Si, Sc_Si, charge 0, spin 1/2, about Cs symmetry, nucleus: Sc with 4 Si at 2.61 to 2.67 Å, part of the defect, 2.67 Å from the atom with the most spin
functional: HSE06 hybrid DFT
remark: sensitive to the k-mesh
Voronoi atomic spin population ρ: 0.183 electrons
s-projected spin magnetization within the atom's PAW sphere: 0.005 electrons
integrated p spin density inside the atomic PAW sphere: 0.023 electrons
d-orbital spin population in the atom's PAW sphere: 0.120 electrons

alpha-quartz SiO₂ (No. 154), Fᵢ, charge 0, spin 1/2, about C1 symmetry, nucleus: F with 1 Si at 1.62 Å, part of the defect, 3.64 Å from the atom with the most spin
functional: PBEsol on HSE06 geometries
Voronoi atomic spin population ρ: 0.014 electrons

zinc-blende Si₀.₅Ge₀.₅, nearest-neighbor B_Ge–Vac_Si pair, an ordered alloy, charge 0, spin 1/2, about Cs symmetry, nucleus: Si with 4 Ge at 2.40 to 2.41 Å, 6.08 Å from the atom with the most spin, mean of 2 alike
functional: PBEsol on HSE06 geometries
Voronoi atomic spin population ρ: 0.019 electrons

anatase (TiO₂), Fe_Ti, charge -2, spin 2, about D2d symmetry, nucleus: Ti with 6 O at 1.83 to 2.00 Å, 3.75 Å from the atom with the most spin, mean of 4 alike
functional: DD-PBE0 on HSE06 geometries
Voronoi atomic spin population ρ: 0.003 electrons

3C-SiC, Vac_Si, 3C polytype, charge +1, spin 1/2, about C2v symmetry, nucleus: Si with 4 C at 1.86 to 1.90 Å, 3.72 Å from the atom with the most spin, mean of 4 alike
functional: HSE06 hybrid DFT
remark: a lower, rearranged state exists; the state is in doubt; may be spin-contaminated
Voronoi atomic spin population ρ: -0.005 electrons
s-projected spin magnetization within the atom's PAW sphere: 0.001 electrons
integrated p spin density inside the atomic PAW sphere: 0.004 electrons
d-orbital spin population in the atom's PAW sphere: -0.005 electrons

β-Si₃N₄ (No. 176), nearest-neighbor B_Si–C_Si pair, charge +1, spin 1, about Cs symmetry, nucleus: Si with 4 N at 1.73 to 1.75 Å, 3.15 Å from the atom with the most spin, mean of 2 alike
functional: HSE06 hybrid DFT
Voronoi atomic spin population ρ: 0.001 electrons
s-projected spin magnetization within the atom's PAW sphere: -0.001 electrons
integrated p spin density inside the atomic PAW sphere: -0.001 electrons
d-orbital spin population in the atom's PAW sphere: 0.001 electrons

monoclinic ZrO2 (P21/c), interstitial H next to interstitial O, charge 0, spin 1/2, about C1 symmetry, nucleus: Zr with 8 O at 2.10 to 2.40 Å, 2.21 Å from the atom with the most spin
functional: HSE06 hybrid DFT
remark: this charge is never the stable one
Voronoi atomic spin population ρ: -0.010 electrons
s-projected spin magnetization within the atom's PAW sphere: -0.002 electrons
integrated p spin density inside the atomic PAW sphere: -0.001 electrons
d-orbital spin population in the atom's PAW sphere: -0.006 electrons

zircon-type HfSiO₄, P_Si, charge -2, spin 1/2, about C1 symmetry, nucleus: Hf with 8 O at 2.03 to 2.29 Å, 3.47 Å from the atom with the most spin
functional: DD-PBE0 on HSE06 geometries
remark: this charge is never the stable one
Voronoi atomic spin population ρ: 0.004 electrons

monoclinic HfO₂ (No. 14), nearest-neighbor La_Hf–Vac_O pair, charge -2, spin 1/2, on the O site with 3 Hf at a mean 2.08 Å, about C1 symmetry, nucleus: Hf with 7 O at 2.05 to 2.24 Å, 3.53 Å from the atom with the most spin
functional: r2SCAN on HSE06 geometries
Voronoi atomic spin population ρ: 0.007 electrons

GaP, Vac_Ga, charge 0, spin 3/2, about Td symmetry, nucleus: Ga with 4 P at 2.36 to 2.37 Å, 5.98 Å from the atom with the most spin, mean of 12 alike
functional: PBEsol on HSE06 geometries
Voronoi atomic spin population ρ: 0.007 electrons

monoclinic Ga₂O₃, nearest-neighbor Ge_Ga–Vac_Ga pair, charge -1, spin 1/2, on the Ga site with 4 O at a mean 1.84 Å and the Ga site with 4 O at a mean 1.84 Å, about Cs symmetry, nucleus: Ga with 4 O at 1.83 to 1.87 Å, 4.14 Å from the atom with the most spin, mean of 2 alike
functional: r2SCAN on HSE06 geometries
remark: this charge is never the stable one
Voronoi atomic spin population ρ: 0.000 electrons

hexagonal La₂O₃, C_La, charge +3, spin 1, about C1 symmetry, nucleus: La with 7 O at 2.29 to 2.71 Å, 6.38 Å from the atom with the most spin
functional: PBEsol on HSE06 geometries
remark: a lower, rearranged state exists; not fully relaxed
Voronoi atomic spin population ρ: 0.016 electrons

sinoite (Si₂N₂O), Vac_N, charge -2, spin 1/2, about C1 symmetry, nucleus: Si with 1 O at 1.64 Å and 3 N at 1.68 to 1.75 Å, 3.24 Å from the atom with the most spin
functional: r2SCAN on HSE06 geometries
Voronoi atomic spin population ρ: 0.018 electrons

bixbyite Y₂O₃, Vac_Y, charge +2, spin 3/2, on the Y site with 6 O at a mean 2.28 Å, about C2 symmetry, nucleus: Y with 6 O at 2.20 to 2.40 Å, 2.4 Å from the atom with the most spin, mean of 2 alike
functional: DD-PBE0 on HSE06 geometries
remark: the state is in doubt; the ground state is unsure
Voronoi atomic spin population ρ: -0.003 electrons

ordered Hf₀.₅Zr₀.₅O₂ (No. 7), Vac_Zr, polar orthorhombic phase, Hf and Zr in alternate (001) planes, charge -3, spin 1/2, about C1 symmetry, nucleus: Hf with 7 O at 2.01 to 2.31 Å, 4.17 Å from the atom with the most spin
functional: r2SCAN on HSE06 geometries
remark: this charge is never the stable one
Voronoi atomic spin population ρ: 0.007 electrons

AlN, Si_N, charge 0, spin 1/2, about C1 symmetry, nucleus: Al with 4 N at 1.87 to 1.90 Å, 4.84 Å from the atom with the most spin, mean of 2 alike
functional: DD-PBE0 on HSE06 geometries
Voronoi atomic spin population ρ: 0.006 electrons